{"formula": "cubic SiC", "sg": "F-43m, cubic", "case": "substitutional Sc on the Si site at the C-core 30° Shockley partial, Burgers vector 1/6⟨112⟩, line along ⟨110⟩, glide plane (111), core structure: glide set, with its core atoms paired along the line, one defect per 12.3 Å of line", "xc": "r2SCAN", "nearest-neighbor distance of Sc at the dislocation core, charge state -1 [Å]": 2.10, "Löwdin charge on Sc at the dislocation core in charge state -1 [e]": 1.08, "distance of the lowest-energy site from the dislocation core centre, charge state -1 [Å]": 2.7, "excess Voronoi volume of its most stable site in the clean dislocation core, for charge state -1 [%]": 4.5}